Calculated properties

am-InGaZnO₄, Zn atom (neighbours O at 2.00, 2.12, 2.14 and 2.15 Å; H at 1.72 Å; nearest metal In at 3.07 Å; 1.72 Å from the defect) at an O vacancy holding two H (charge +2; as one H on metal and a hydroxyl; the missing O was bonded to 2 Ga and 1 Zn; nearest metals Ga at 2.0 Å, Zn at 2.1 Å, Ga at 2.5 Å, Ga at 3.1 Å and In at 3.4 Å)
functional: HSE06 on r2SCAN geometries
remark: such values missed their lab check; a learned potential made the glass
C_Q(⁶⁷Zn): 17.8 MHz
quadrupolar asymmetry parameter ηQ: 0.71